Calculated properties

Calculations on aqueous-phase Si–Br bond cleavage by H2O in a Si(SiH3)3–Br cluster representing silicon after halogen etching (3 further explicit waters, in pure water, associative path) with PBE0-D3(BJ)/SMD//B3LYP-D4 (remark: this method missed its lab check; rough, as its top isn't a saddle) yield an overall free-energy barrier ΔG‡ (25 °C, largest climb from the reactants or any earlier minimum) of 26.8 kJ mol⁻¹ and a per-bond log10 TST rate (rate in s⁻¹) in water alone at T = 25 °C of 8.1.